First-principles data

We ran r2SCAN+SOC on conduction electrons in InBiBa₄O₈ (space group No. 65) and found that its Seebeck coefficient S at T = 900 K and doping concentration 1e+18 cm⁻³ is -578 uV/K, its Seebeck coefficient S at T = 900 K and doping concentration 1e+19 cm⁻³ is -382 uV/K, its Seebeck coefficient S at T = 900 K and doping concentration 1e+20 cm⁻³ is -197 uV/K and its Seebeck coefficient S at T = 900 K and doping concentration 1e+21 cm⁻³ is -76 uV/K.

When α-tungsten monocarbide is calculated with r²SCAN, the resistivity at 300 K with current parallel to a is 13 μΩ-cm and the ρ (I ∥ c) at 300 K is 13 μΩ-cm. Experiment gives it a resistivity of 20 μΩ cm (hexagonal, 293 K) and a resistivity of 19.2 μΩ cm (printed as conductivity).

When IrGd₂O₆ (space group No. 19) is calculated with r²SCAN, the rms atomic displacement of gadolinium per Cartesian direction at 0 K is 0.032 Å, the rms atomic displacement of iridium per Cartesian direction at 0 K is 0.026 Å and the rms atomic displacement of oxygen per Cartesian direction at 0 K is 0.057 Å.

We ran r2SCAN+U on nickel(II) antimonate (NiSb₂O₆) (space group No. 136) (at 600 K) and found that its κL ∥ a (within one 100 nm grain) is 8.4 W m⁻¹ K⁻¹, its lattice contribution to the thermal conductivity along b within one grain of size 100 nm is 8.4 W m⁻¹ K⁻¹ and its κL along c in a single 100 nm grain is 9.3 W m⁻¹ K⁻¹.

We ran r²SCAN on Ru₂PrP₂ (space group No. 139) and found that its pressure derivative of the highest mode frequency is 1.1 cm-1/GPa, its Grueneisen coefficient of the highest-lying vibrational mode is 0.30, its minimum mode Grüneisen parameter γ_min (ω ≥ 50 cm-1) is 0.1 and its bulk modulus B is 105 GPa.

We ran r2SCAN+rVV10 on CaIn2SnTe4 (space group P2/m) and found that its mean on-site force constant Φii of Ca is 64 N/m, its mean on-site force constant Φii of In is 42 N/m, its mean on-site force constant Φii of Sn is 40 N/m and its mean on-site force constant Φii of Te is 55 N/m.

We ran r²SCAN on MgCa₂N₂ (space group No. 14) and found that its phonon free energy at 50 K is 58 meV/atom, its phonon free energy at 100 K is 56 meV/atom, its phonon free energy at 200 K is 48 meV/atom, its phonon free energy at 298 K is 31 meV/atom, its phonon free energy at 600 K is -58 meV/atom and its phonon free energy at 1000 K is -234 meV/atom.

When hole-type charge carriers in Ba₄KSb₃O (space group No. 140) is calculated with HSE06+SOC, the Seebeck coefficient S at T = 300 K and doping concentration 1e+18 cm⁻³ is 677 uV/K, the Seebeck coefficient S at T = 300 K and doping concentration 1e+19 cm⁻³ is 480 uV/K, the Seebeck coefficient S at T = 300 K and doping concentration 1e+20 cm⁻³ is 286 uV/K and the Seebeck coefficient S at T = 300 K and doping concentration 1e+21 cm⁻³ is 102 uV/K.

When conduction electrons in scandium(III) iodate (Sc(IO₃)₃) (space group No. 148) is calculated with HSE06+SOC, the Seebeck coefficient S at T = 900 K and doping concentration 1e+18 cm⁻³ is -777 uV/K, the Seebeck coefficient S at T = 900 K and doping concentration 1e+19 cm⁻³ is -578 uV/K, the Seebeck coefficient S at T = 900 K and doping concentration 1e+20 cm⁻³ is -380 uV/K and the Seebeck coefficient S at T = 900 K and doping concentration 1e+21 cm⁻³ is -185 uV/K.

We ran r2SCAN+rVV10 on ThSe3 (space group P21/m) and found that its Th a-axis RMS displacement at 298 K is 0.093 Å, its r.m.s. amplitude of vibration of thorium parallel to the b axis at 298 K is 0.077 Å, its r.m.s. amplitude of thermal vibration of Th along the c-axis at T = 298 K is 0.107 Å, its Se a-axis RMS displacement at 298 K is 0.112 Å, its r.m.s. amplitude of vibration of selenium parallel to the b axis at 298 K is 0.110 Å and its r.m.s. amplitude of thermal vibration of Se along the c-axis at T = 298 K is 0.125 Å.

We ran r²SCAN on double perovskite HfMgLa₂O₆ and found that its La a-axis RMS displacement at 298 K is 0.072 Å, its r.m.s. amplitude of vibration of lanthanum parallel to the b axis at 298 K is 0.074 Å, its r.m.s. amplitude of thermal vibration of La along the c-axis at T = 298 K is 0.072 Å, its Mg a-axis RMS displacement at 298 K is 0.069 Å, its r.m.s. amplitude of vibration of magnesium parallel to the b axis at 298 K is 0.070 Å and its r.m.s. amplitude of thermal vibration of Mg along the c-axis at T = 298 K is 0.068 Å.

We ran r²SCAN on zirconium oxide (ZrO₂) (space group No. 62) (at 300 K) and found that its lattice thermal conductivity along the a axis is 12 W m⁻¹ K⁻¹, its b-axis lattice thermal conductivity is 18 W m⁻¹ K⁻¹ and its lattice thermal conductivity along [001] is 16 W m⁻¹ K⁻¹. In experiments on ZrO2 (fluorite, Fm-3m), the thermal conductivity is 2.1 W/(m K). In experiments on ZrO2 (phase not stated), the thermal conductivity is 2.1 W/(m K) (ceramic, 298 K).